Relaxed structures from a DFT study of Ge on Al's site next to Zn on Al's site in Al2O3 (R-3c)

They can include metastable forms and reference structures, such as a clean host or a free molecule. Learned potentials proposed many of the starting structures, and made any amorphous part.

A periodic cell (Al74GeO114Zn, charge -2), relaxed in r2SCAN:
190
Lattice="4.7594 10.9914 -4.332 7.1392 -9.6175 -4.332 -11.8986 -1.3739 -4.332" pbc="T T T"
O -0.734 -1.48 -11.907
O 1.65 0.11 -11.921
O -0.924 1.375 -11.918
Al 0.001 0.002 -11.072
Al -0.001 -2.746 -10.583
Al -2.377 1.378 -10.587
Al 2.387 1.373 -10.6
O 3.106 -2.855 -9.755
O -1.646 -2.814 -9.752
O -4.016 -1.256 -9.758
O 0.733 -1.259 -9.753
O 5.483 -1.258 -9.754
O -1.452 0.01 -9.751
O 3.299 -0.001 -9.752
O 0.732 1.265 -9.763
O 3.108 2.86 -9.762
O 0.922 4.115 -9.755
O -1.59 -5.254 -9.719
O -3.841 -4.116 -9.742
O 0.935 -4.114 -9.741
O -4.015 1.266 -9.746
O 5.486 1.264 -9.745
O -1.652 2.861 -9.749
O -3.834 4.121 -9.747
O -1.656 5.388 -9.74
Al -4.783 -5.478 -8.897
Al 0.012 -5.494 -8.907
Al -2.374 -1.361 -8.907
Al 2.381 -1.368 -8.906
Al 7.131 -1.37 -8.905
Al -4.749 2.742 -8.904
Al 0.003 2.744 -8.905
Al 4.753 2.749 -8.905
Al -2.382 6.872 -8.905
Al -4.776 -8.23 -8.418
Al -2.356 -4.116 -8.432
Al 2.374 -4.113 -8.425
Al -4.762 -0.016 -8.409
Al 0.012 0.008 -8.417
Al 4.747 0.008 -8.413
Al 9.516 0 -8.415
Al -2.374 4.127 -8.422
Al 2.378 4.11 -8.422
Al -4.771 8.236 -8.426
O -0.916 -9.639 -7.562
O -3.104 -8.356 -7.6
O -0.726 -6.767 -7.601
O -3.3 -5.498 -7.588
O 1.46 -5.495 -7.584
O -5.493 -4.248 -7.577
O -0.713 -4.226 -7.56
O 4.003 -4.221 -7.576
O -3.077 -2.647 -7.577
O 1.646 -2.637 -7.586
O 6.4 -2.626 -7.589
O -5.571 -1.454 -7.598
O -0.913 -1.365 -7.579
O 3.843 -1.401 -7.622
O 8.59 -1.349 -7.575
O -3.098 -0.112 -7.581
O 1.656 -0.114 -7.596
O 6.404 -0.105 -7.585
O -5.425 1.508 -7.573
O -0.747 1.493 -7.611
O 4.031 1.501 -7.597
O 8.788 1.491 -7.582
O 1.448 2.743 -7.598
O 6.223 2.75 -7.59
O -3.279 2.761 -7.576
O -5.474 4.02 -7.586
O -0.733 4.02 -7.593
O 4.047 4.031 -7.623
O 8.782 4.012 -7.577
O -7.849 5.616 -7.583
O -3.113 5.609 -7.583
O 1.651 5.605 -7.598
O -5.676 6.869 -7.567
O -0.932 6.867 -7.591
O -3.113 8.132 -7.588
O -5.513 -6.762 -7.542
O -7.491 -0.126 -7.547
Al -2.376 -6.872 -6.753
Al -7.151 -6.869 -6.732
Al 2.372 -6.87 -6.739
Al -4.72 -2.781 -6.742
Al 9.525 -2.752 -6.749
Al 0.003 -2.745 -6.731
Al 4.757 -2.74 -6.743
Al -7.1 1.414 -6.742
Al -2.369 1.375 -6.74
Al 2.385 1.376 -6.651
Al 7.137 1.379 -6.734
Al -4.759 5.499 -6.738
Al -0.001 5.501 -6.744
Al 4.753 5.496 -6.746
Al -2.376 9.61 -6.732
Al 2.367 -9.612 -6.251
Al -4.766 -5.514 -6.258
Al -0.003 -5.493 -6.261
Al 4.735 -5.481 -6.255
Al -7.068 -1.359 -6.257
Al -2.37 -1.377 -6.256
Al 2.381 -1.373 -6.271
Al 7.146 -1.371 -6.256
Al -4.737 2.751 -6.26
Al 0.005 2.761 -6.261
Al 4.755 2.761 -6.262
Al -2.384 6.873 -6.258
Al 2.371 6.867 -6.255
Al 7.133 6.856 -6.259
Zn -9.542 2.757 -6.099
O 3.194 0.055 -5.537
O 0.844 1.337 -5.498
O 3.103 2.741 -5.511
O 0.708 4.275 -5.456
O 0.699 6.793 -5.46
O 3.098 -8.133 -5.409
O 0.918 -6.87 -5.425
O 5.622 -6.886 -5.419
O -1.654 -5.611 -5.429
O 3.096 -5.606 -5.413
O -8.791 -4.025 -5.415
O -4.028 -4.027 -5.422
O 0.729 -4.019 -5.411
O 5.461 -3.998 -5.407
O -6.204 -2.758 -5.41
O -1.461 -2.76 -5.423
O 3.289 -2.75 -5.417
O -8.784 -1.503 -5.442
O -4.003 -1.502 -5.396
O 0.718 -1.505 -5.428
O 5.496 -1.489 -5.42
O -6.328 0.088 -5.356
O -1.659 0.11 -5.418
O -8.499 1.247 -5.41
O -3.82 1.379 -5.408
O 5.708 1.382 -5.434
O -6.39 2.643 -5.42
O -1.651 2.649 -5.415
O -4.027 4.239 -5.415
O 5.521 4.242 -5.445
O -1.477 5.508 -5.419
O 3.317 5.517 -5.44
O 5.494 6.758 -5.414
O 3.092 8.347 -5.401
O 0.912 9.625 -5.413
O 7.699 -5.61 -5.35
Al 4.744 -8.25 -4.571
Al -2.378 -4.131 -4.576
Al 2.37 -4.12 -4.57
Al -9.515 -0.02 -4.595
Al -4.72 -0.008 -4.556
Al -0.003 -0.009 -4.581
Al 4.754 0.016 -4.59
Al -2.383 4.133 -4.569
Al 4.748 8.228 -4.559
Al 2.371 4.172 -4.532
Al 2.374 -6.871 -4.091
Al -4.763 -2.753 -4.091
Al -0.013 -2.74 -4.081
Al 4.75 -2.735 -4.095
Al -7.124 1.335 -4.1
Al -2.373 1.382 -4.089
Al 0.001 5.507 -4.1
Al 4.769 5.487 -4.103
Ge 2.347 1.453 -3.793
O 1.649 5.537 -3.365
O 1.652 -5.393 -3.251
O -0.926 -4.123 -3.258
O -0.836 -1.311 -3.261
O 4.029 -1.258 -3.256
O -3.126 2.862 -3.253
O 1.424 3.103 -3.312
O 3.9 4.097 -3.332
O 3.835 -4.121 -3.247
O -3.126 -2.876 -3.25
O 1.644 -2.897 -3.241
O -5.477 -1.276 -3.228
O 1.267 -0.261 -3.211
O -3.308 0.008 -3.24
O -5.485 1.264 -3.231
O -0.744 1.262 -3.243
O -0.985 4.162 -3.245
Al -2.419 -1.391 -2.403
Al 2.381 -1.409 -2.401
Al -0.061 2.793 -2.386
Al -0.031 -0.042 -1.921
O -1.667 -0.12 -1.072
O 0.728 1.479 -1.111
O 0.905 -1.402 -1.032
